First-principles data

* amorphous multicomponent oxide with In, Ga and Zn cations in a mole ratio of 2:1:1, O atom (bonded to 2 In, 1 Ga and 1 Zn; 3.35 Å from the defect) at an O vacancy holding one H (charge +1; as H on metal; the missing O was bonded to 1 In, 1 Ga and 1 Zn; nearest metals Zn at 1.7 Å, In at 2.1 Å, Ga at 2.5 Å, Ga at 3.0 Å and Zn at 3.6 Å): LAK on r2SCAN geometries (remark: such values missed their lab check; a learned potential made the glass; includes a lasting rearrangement of the glass) ¹⁷O QCC (C_Q) -2.59 MHz